| Crystal | System | Functional | Remark | Ru 3d5/2 binding energy (referenced to the Fermi level, calibrated to one measured line) [eV] | Ruthenium 3d5/2 core-electron binding energy shift (ΔCEBE) from the same level in the substrate [eV] |
|---|---|---|---|---|---|
| bare Ru(0001) slab | surface Ru atom (bonded to 9 Ru, and to P of the adsorbate; 0.1 Å above the adsorbate-free surface's top heavy atom) beside intact adsorbed PCl3, 0.99 nm⁻² coverage | PBEsol ΔSCF on r2SCAN+rVV10 geometries | its lab check passed, but had no case like this; at best metastable, as a reacted form is lower | 279.79 | -0.20 |